First-principles data

r2SCAN+U shifted to the HSE06 gap predicts that ZnFe(O2)F5 (Imma) has a refractive index n_a at 589 nm of 1.49, a refractive index along the b axis at 589 nm of 1.52 and a n_c(589 nm) of 1.53.

r2SCAN+rVV10 shifted to the HSE06 gap gives Cs3Ru2Cl9 (P6_3/mmc) a refractive index at 589 nm (E ⊥ c) of 1.83 and a n_c(589 nm) of 2.22.

r2SCAN+rVV10 shifted to the HSE06 gap gives Rb3CuTe2 (R-3c) a refractive index at 589 nm (E ⊥ c) of 1.97 and a n_c(589 nm) of 2.25.

r2SCAN+rVV10 shifted to the HSE06 gap gives C10H7ClN4O7 (P-1) a n (λ = 589 nm, E at 44° to c) of 1.63, a refractive index n at 15° from [010] (λ = 589 nm) of 1.91 and a principal refractive index at 589 nm (35° from a) of 2.04.

r2SCAN+rVV10 shifted to the HSE06 gap gives RbK2US4 (P2/m) a principal refractive index at 589 nm (54° from a) of 2.04, a refractive index along the b axis at 589 nm of 2.25 and a n (λ = 589 nm, E at 34° to c) of 2.34.

r2SCAN+rVV10 shifted to the HSE06 gap predicts that YbOCl (ytterbium oxychloride) (R-3m) has a refractive index at 589 nm (E ⊥ c) of 1.83 and a n_c(589 nm) of 1.82.

r2SCAN+U+rVV10 shifted to the HSE06 gap predicts that V2OF7 (Cm) has a principal refractive index at 589 nm (13° from a) of 1.56, a n (λ = 589 nm, E at 56° to c) of 1.69 and a refractive index along the b axis at 589 nm of 1.70.

r2SCAN+rVV10 shifted to the HSE06 gap predicts that Au(O2)F (C222_1) has a refractive index n_a at 589 nm of 3.83, a refractive index along the b axis at 589 nm of 2.93 and a n_c(589 nm) of 3.26.

r2SCAN+rVV10 shifted to the HSE06 gap gives TiS2Cl2 (C2/m) a n (λ = 589 nm, E at 17° to c) of 2.50, a principal refractive index at 589 nm (40° from a) of 2.68 and a refractive index along the b axis at 589 nm of 2.79.

r2SCAN+rVV10 shifted to the HSE06 gap predicts that Nb2SiTe4 (P2_1/c) has a n (λ = 589 nm, E at 3° to c) of 3.80, a refractive index at 589 nm nearly normal to the bc plane of 4.57 and a refractive index along the b axis at 589 nm of 4.59.

r2SCAN+rVV10 shifted to the HSE06 gap gives C4H8CaO10P2 (P2/c) a n (λ = 589 nm, E at 34° to c) of 1.55, a principal refractive index at 589 nm (50° from a) of 1.63 and a refractive index along the b axis at 589 nm of 1.65.

r2SCAN shifted to the HSE06 gap gives LaTa3O9 (Pnma) a refractive index n_a at 589 nm of 2.20, a refractive index along the b axis at 589 nm of 2.30 and a n_c(589 nm) of 2.19.